Computed values

With r²SCAN+rVV10, we obtain for ReTcCl8 [P2] a calculated density of 3.94 g/cm3, an E_compound − E_competing phases of 9 meV/atom and an E_coh of 3.47 eV atom⁻¹.

Calculations on disodium cyanamide [No. 43] with r²SCAN+rVV10 yield a total magnetic moment per atom of 0.00 μ_B/atom.